Calculated properties

magnesium scandium titanium sulfide Mg2ScTi3S8 (R-3m)
functional: DFT-r2SCAN
shortest Mg–S bond length: 2.42 Å
shortest Ti–S bond length: 2.50 Å
shortest Sc–S bond length: 2.57 Å

Co-Rh-Ir compound CoRhIr (P3m1)
functional: DFT-r2SCAN
mean imaginary part of the interband dielectric function from 800 to 2500 nm: 93

Rh-Ir-Pt compound Rh4Ir4Pt (I4/mmm)
functional: DFT-r2SCAN
mean net atomic charge of Rh from Bader analysis: 0.10 e
mean net atomic charge of Ir from Bader analysis: -0.04 e
mean net atomic charge of Pt from Bader analysis: -0.23 e

LuICl2 (C2/m)
functional: r2SCAN+rVV10
calculated minimum direct energy gap: 4.14 eV
calculated fundamental gap including spin–orbit effects: 3.73 eV